DFT results

amorphous InGaZnO4, Zn atom (bonded to 4 O at 1.88 to 2.12 Å), defect-free, quenched sample 7 / HSE06 on r2SCAN geometries (remark: such values missed their lab check; a learned potential made the glass) / ⁶⁷Zn quadrupolar coupling constant C_Q 31.3 MHz